Computed values

B3 HfN
functional: PBE
enthalpy of formation: -1.46 eV per atom
measured: HfN (cubic, Fm-3m): formation enthalpy = -369 kJ/mol (298 K)

L12 MnPd3
functional: vdW-DF-cx
remark: doubtful: it includes the strain energy of another functional's geometry
enthalpy of formation: -0.17 eV per atom

CaMg14Nb in P-6m2
functional: PET-OMAD-S (machine-learned potential)
enthalpy of formation: 0.08 eV per atom

ordered In0.2Ga0.8Sb0.6As0.4 in R3m, no. 160
functional: LDA
enthalpy of formation: -0.14 eV per atom

cubic perovskite CsPbF3
functional: LAK
enthalpy of formation: -2.90 eV per atom

ZnMn2Te4 in Fd-3m
functional: PET-OMat-S (machine-learned potential)
enthalpy of formation: -0.25 eV per atom

Cd6 S4 Se1 Te1 in P3m1, no. 156
functional: PBEsol
enthalpy of formation: -0.55 eV per atom

Nb1 Se2 Te6 W3 in Pm, no. 6
functional: LDA
remark: doubtful: it includes the strain energy of another functional's geometry
enthalpy of formation: -0.31 eV per atom